crystal & space group & system & functional & calculated bandgap [eV] & expt. \\
\hline
cubic Sc₃BSn & Pm3̄m, cubic & - & MS2 & 0.00 & - \\
rhombohedral ordered Al₀.₈Ga₀.₂N & R3m, rhombohedral & +1.6% isotropic strain within the (0001) plane & LDA & 2.97 & - \\
rhombohedral HfNiO₃ & R3c, rhombohedral & in the unit cell of NiTiO₃ & HSE06 & 5.26 & - \\
NaCrO2 & C2/m & at 4.5 GPa & MS2 & 2.67 & - \\
orthorhombic Nb₂SrCaO₆ & Pmm2, orthorhombic & - & GGA-PBE & 0.00 & - \\
rhombohedral Sc₂O₃ & R3m, rhombohedral & under uniaxial strain of +2.4% in the [112̄0] direction & GGA-PBE & 2.95 & unstrained Sc2O3 (Ia-3): band gap = 5.7 eV \\
orthorhombic NiPtGe₂ & Pmn2₁, orthorhombic & under uniaxial strain of -1% in the [010] direction & GGA-PBEsol & 0.00 & - \\
rutile TiO₂ & P4₂/mnm, tetragonal & - & GGA-PBE & 1.89 & band gap = 3.0 eV (rutile, bulk) \\
HfSSe & C2/m & - & r2SCAN+rVV10 & 1.05 & - \\
trigonal Al₂GaPAs₂ & P3m1, trigonal & under uniaxial strain of +1% in the [0001] direction & HSE06@PBE & 1.90 & - \\
LaTi2SbO6 & Cm & at 16 GPa & GGA-PBE & 0.00 & - \\
cubic NbMo₃N₄ & Pm3̄m, cubic & - & WC & 0.00 & - \\
orthorhombic Nb₂ZrBa₃O₉ & Cmmm, orthorhombic & - & GGA-PBEsol & 0.00 & - \\
SnGe6Si & R3m & +2% biaxial strain in the (11-20) plane, other dimensions held & GFN1-xTB (tight binding) & 0.00 & - \\
ordered In₀.₅Ga₀.₅Te & - & freestanding sheet & HSE06@PBE & 1.86 & - \\
Ti5HfCN5 & Cm & +1% uniaxial strain along [100] & GGA-PBE & 0.00 & - \\